DFT results

SnGeSSe (R3m), +1.5% biaxial strain in the (0001) plane by PBEsol => strain normal to the (0001) plane -1.721 %
WGeSi (I4mm) by PBEsol => lowest optical phonon at the zone centre (negative if imaginary) 186.0 cm⁻¹, resistivity from phonons at 300 K (in the basal plane) 19.15 μΩ cm, resistivity from phonons at 300 K (along c) 11.15 μΩ cm, electron-phonon coupling constant λ 0.110, electrons' mean free path at 300 K 28.33 nm